Simulation summary

Sn2S2SeTe (No. 1), As on the S site (site 4 of 4), 1 of 8 replaced by rVV10 -> density of states within about 0.4 eV of the Fermi level 0.362 states/eV per atom
anti-NiAs-type NbN, (10-10) surface, film 5.1 angstroms in thickness by rVV10 -> work function 3.90 eV; vs experiment: NbN (phase not stated): work function = 3.92 eV
InAlGaAs3 (No. 20) by HSE03 -> calculated band gap 1.26 eV
C (Fd-3m), (111) surface, 12.3 Å film, hydrogen-capped by DFT (LDA) -> ionization energy 3.77 eV